crystal, space group, measured, functional, energy of formation [eV per atom]
NbTc, Pm-3m, -, DFT-PBE, -0.3
orthorhombic ErNiB4 (erbium nickel boride), Pbam, -, DFT (r2SCAN), -0.6
monoclinic lanthanum(III) tungstate, C2/c, formation enthalpy = -4540 kJ/mol, DFT (r2SCAN), -2.9
hexagonal W2CO2, P63/mmc, -, DFT (r2SCAN), -1.3
orthorhombic Li5Pt2 intermetallic, Cmmm, -, DFT-PBE, -0.4
hexagonal Ho3Pt3In3H (holmium platinum indium hydride), P-6, -, DFT (r2SCAN), -1.1
orthorhombic CaY2Pd intermetallic, Cmcm, -, DFT (r2SCAN), -0.4
monoclinic RhNiSb3Te, P21, -, DFT (r2SCAN), -0.3
anti-K2NiF4-type Bi2Ba4O, -, -, DFT-PBE, -1.5
KBa3(N3)Te3, P2/m, -, DFT (r2SCAN), -1.3
tetragonal TbNi2Si2 (terbium nickel silicide), I4/mmm, -, DFT (r2SCAN), -0.9
triclinic bismuth octaborate, P-1, -, DFT (r2SCAN), -2.3
hexagonal Sc2Be2I (scandium beryllium iodide), P-6m2, -, DFT-PBE, -0.4
Cu2BeSiSe4, I-42m, -, DFT (r2SCAN), -0.5
tetragonal Al2BeAs2I2, P-421m, -, HSE06+D3, -0.5
monoclinic niobium diantimonide, C2/m, -, DFT (r2SCAN), -0.3